Sn_Al in ordered In0.125Al0.875N in Cm (an ordered alloy, on the 2a site with 4 N neighbours at a mean 1.91 Å) was studied in r2SCAN with HSE06 band edges (remark: a further charge may be stable; this method missed its lab check), where its maximum stable charge state, q_max equals 1 e and its lowest stable net charge equals 0.00 e.
Within DD-RSH-CAM, Al_Hf in zircon-type HfO4Si (remark: a further charge may be stable; this method missed its lab check) is found to have a maximum stable charge state, q_max of 1 e and a lowest stable net charge of -1 e.